Calculated properties

Within transition-state theory on r2SCAN+rVV10, bis(ethylbenzene)molybdenum adsorbed on dried amorphous SiO2, with strained, exposed Si and 1.4 free OH per nm² (1.45 nm² cell, gas at 10 Pa) (remark: not checked against measurements; one patch of a glass that a learned potential made; the slab has a lower form) is found to have a log₁₀ of the equilibrium fractional surface coverage of the undissociated molecule at 250 °C, reactions excluded of -6.1.

Within transition-state theory on optB88-vdW//r2SCAN+rVV10, trihydrido(trimethylamine)aluminium adsorbed on a full inhibitor layer of aniline (bound by aniline → C6H6N* + ½ H2; 5.4 per nm²) on bare Cu(111) surface (cell footprint 1.48 nm², gas pressure set to 10 Pa) (remark: not checked against measurements; with estimated vibrations) is found to have a log₁₀ of the equilibrium fractional surface coverage of the undissociated molecule at 250 °C, reactions excluded of -8.9.

Within transition-state theory on optB88-vdW//r2SCAN+rVV10, tetrakis(dimethylamido)hafnium adsorbed on a full inhibitor layer of acetylacetone (enol) (bound by Hacac + OH* → C5H7O2* + H2O; 2.5 per nm²) on disordered RuO2 layer on Ru(0001), with 3.8 OH per nm² (a model of ruthenium's native oxide) (1.57 nm² cell, gas at 10 Pa) (remark: not checked against measurements; its electronic state is in doubt; one patch of a glass that a learned potential made; with estimated vibrations) is found to have a log₁₀ of the equilibrium fractional surface coverage of the undissociated molecule at 250 °C, reactions excluded of -2.7.

Within transition-state theory on ωB97M-V//r2SCAN+rVV10, HfCl4 adsorbed on a full inhibitor layer of aniline (bound by aniline + NH2* → C6H6N* + NH3; 3.8 per nm²), less one molecule per cell, on aminated m-HfO2(001) with 3.8 bridging NH2/nm² and 3.8 bridging OH/nm² (cell footprint 1.06 nm², gas pressure set to 10 Pa) (remark: not checked against measurements; the slab has a lower form; with estimated vibrations) is found to have a log₁₀ of the equilibrium fractional surface coverage of the undissociated molecule at 250 °C, reactions excluded of 0.0.

Within transition-state theory on r2SCAN+rVV10, Mo(CO)6 adsorbed on a full inhibitor layer of 3-hexyne (bound by hexyne → C6H9* + ½ H2; 2.8 per nm²) on pristine TiN(100) (cell footprint 1.78 nm², gas pressure set to 10 Pa) (remark: not checked against measurements; its electronic state is in doubt; with estimated vibrations) is found to have a log₁₀ of the equilibrium fractional surface coverage of the undissociated molecule at 250 °C, reactions excluded of -8.1.

RuO4 adsorbed on a full inhibitor layer of benzenethiol (bound by PhSH → C6H5S* + ½ H2; 1.9 per nm²) on bare Ru(0001) surface (cell footprint 1.57 nm², gas pressure set to 10 Pa) was studied in transition-state theory on rev-vdW-DF2//r2SCAN+rVV10 (remark: not checked against measurements; with estimated vibrations), where its log₁₀ of the equilibrium fractional surface coverage of the undissociated molecule at 250 °C, reactions excluded equals 0.0.

(cyclopentadienyl)tris(dimethylamido)hafnium adsorbed on pristine TiC(100) (cell footprint 1.21 nm², gas pressure set to 10 Pa) was studied in transition-state theory on r2SCAN+rVV10 (remark: not checked against measurements), where its log₁₀ of the equilibrium fractional surface coverage of the undissociated molecule at 250 °C, reactions excluded equals -4.6.

H2 adsorbed on a full inhibitor layer of butylphosphonic acid (bound by BuPO3H2 + OH* → PC4H10O3* + H2O; 3.4 per nm²) on amorphous MoO3 with 4.1 OH per nm² (a model of molybdenum's native oxide) (1.46 nm² cell, gas at 10 Pa) was studied in transition-state theory on HSE06-D3(BJ)//r2SCAN+rVV10 (remark: r2SCAN+rVV10 missed its lab check on layers' densities and losses; one patch of a glass that a learned potential made; the reference surface relaxed to a lower form), where its log₁₀ of the equilibrium fractional surface coverage of the undissociated molecule at 250 °C, reactions excluded equals -7.5.

Within transition-state theory on optB88-vdW//r2SCAN+rVV10, (cyclopentadienyl)tris(dimethylamido)hafnium adsorbed on pristine NiAl(110) (cell footprint 0.92 nm², gas pressure set to 10 Pa) (remark: not checked against measurements; crowded by its periodic images) is found to have a log₁₀ of the equilibrium fractional surface coverage of the undissociated molecule at 250 °C, reactions excluded of -6.8.

Within transition-state theory on optB88-vdW//r2SCAN+rVV10, tricarbonyl(trimethylenemethane)ruthenium adsorbed on a full inhibitor layer of (dimethylamino)trimethylsilane (bound by SiMe3(NMe2) + H* → SiC3H9* + C2H7N; 3.4 per nm²) on Si(100)-2×1 fully covered by H–Si–Si–OH dimers with the same orientation along the row (cell footprint 1.18 nm², gas pressure set to 10 Pa) (remark: not checked against measurements; with estimated vibrations) is found to have a log₁₀ of the equilibrium fractional surface coverage of the undissociated molecule at 250 °C, reactions excluded of -9.2.

HfCl4 adsorbed on a full inhibitor layer of octylphosphonic acid (bound by OctPO3H2 + NH2* → PC8H18O3* + NH3; 4.3 per nm²), less one molecule per cell, on amorphous Si3N4 with 4.3 NH2 and 4.3 NH per nm² (1.16 nm² cell, gas at 10 Pa) was studied in transition-state theory on HSE06-D3(BJ)//r2SCAN+rVV10 (remark: not checked against measurements; one patch of a glass that a learned potential made; the reference layer relaxed to a lower form; the slab has a lower form; with estimated vibrations), where its log₁₀ of the equilibrium fractional surface coverage of the undissociated molecule at 250 °C, reactions excluded equals -9.4.

Within transition-state theory on r2SCAN+rVV10, MoO2Cl2 adsorbed on a full inhibitor layer of 3-hexyne (bound by hexyne + H* → C6H11*; 2.7 per nm²), less one molecule per cell, on a-WO3 surface (4.1 OH nm⁻²) representing the native oxide of tungsten (cell footprint 1.46 nm², gas pressure set to 10 Pa) (remark: not checked against measurements; one patch of a glass that a learned potential made; with estimated vibrations) is found to have a log₁₀ of the equilibrium fractional surface coverage of the undissociated molecule at 400 °C, reactions excluded of -8.5.

(cyclopentadienyl)trimethoxohafnium adsorbed on a full inhibitor layer of acetic acid (bound by AcOH → C2H3O2* + ½ H2; 7.4 per nm²), less one molecule per cell, on bare W(110) surface (cell footprint 1.48 nm², gas pressure set to 10 Pa) was studied in transition-state theory on r2SCAN+rVV10 (remark: not checked against measurements; with estimated vibrations), where its log₁₀ of the equilibrium fractional surface coverage of the undissociated molecule at 250 °C, reactions excluded equals -10.7.

(benzene)(1,3-cyclohexadiene)ruthenium adsorbed on pristine cubic TaN(100), distorted (cell footprint 1.54 nm², gas pressure set to 10 Pa) was studied in transition-state theory on optB88-vdW//r2SCAN+rVV10 (remark: not checked against measurements; a structure isn't fully relaxed; crowded by its periodic images; its electronic state is in doubt; the adsorbed molecule has a nearly broken bond; the ideal slab's distortion is peculiar to this cell), where its log₁₀ of the equilibrium fractional surface coverage of the undissociated molecule at 250 °C, reactions excluded equals 0.0.

Within transition-state theory on HSE06-D3(BJ)//r2SCAN+rVV10, bis(cyclopentadienyl)ruthenium adsorbed on a-Al2O3 (F coverage: 7.2 nm⁻²) (cell footprint 1.11 nm², gas pressure set to 10 Pa) (remark: not checked against measurements; one patch of a glass that a learned potential made; the slab has a lower form) is found to have a log₁₀ of the equilibrium fractional surface coverage of the undissociated molecule at 250 °C, reactions excluded of -3.1.

MoCl5 adsorbed on a full inhibitor layer of iodoethane (bound by EtI → C2H5* + I*; 2.6 per nm²) on bare Mo(110) surface (cell footprint 1.54 nm², gas pressure set to 10 Pa) was studied in transition-state theory on optB88-vdW//r2SCAN+rVV10 (remark: not checked against measurements; the inhibitors move aside, over an unknown barrier; with estimated vibrations), where its log₁₀ of the equilibrium fractional surface coverage of the undissociated molecule at 400 °C, reactions excluded equals 0.0.

Within transition-state theory on ωB97M-V//r2SCAN+rVV10, HfCl4 adsorbed on Si0.5Ge0.5(100), with OH on each dimer's Si and H on its Ge, on alternate sides of the row (1.22 nm² cell, gas at 10 Pa) (remark: not checked against measurements; one random arrangement of the alloy) is found to have a log₁₀ of the equilibrium fractional surface coverage of the undissociated molecule at 250 °C, reactions excluded of -1.1.

Within transition-state theory on HSE06-D3(BJ)//r2SCAN+rVV10, bis(acetylacetonato)dicarbonylruthenium adsorbed on native oxide of Co metal (wurtzite CoO(0001) model, 5.7 bridging OH groups per nm²) (cell footprint 1.40 nm², gas pressure set to 10 Pa) (remark: not checked against measurements; a lower, reacted state exists) is found to have a log₁₀ of the equilibrium fractional surface coverage of the undissociated molecule at 250 °C, reactions excluded of -5.7.

MoO2Cl2 adsorbed on a full inhibitor layer of acetic acid (bound by AcOH → C2H3O2* + ½ H2; 7.2 per nm²), less one molecule per cell, on bare Pt(111) surface (cell footprint 1.67 nm², gas pressure set to 10 Pa) was studied in transition-state theory on rev-vdW-DF2//r2SCAN+rVV10 (remark: not checked against measurements; with estimated vibrations), where its log₁₀ of the equilibrium fractional surface coverage of the undissociated molecule at 400 °C, reactions excluded equals -8.9.

Within transition-state theory on ωB97M-V//r2SCAN+rVV10, (cyclopentadienyl)tris(dimethylamido)hafnium adsorbed on hydroxylated hexagonal La2O3(0001), with 10.0 OH per nm² (1.20 nm² cell, gas at 10 Pa) (remark: not checked against measurements; includes a rearrangement of the surface; the slab has a lower form; the surface has many forms, and lower ones may exist) is found to have a log₁₀ of the equilibrium fractional surface coverage of the undissociated molecule at 250 °C, reactions excluded of -6.1.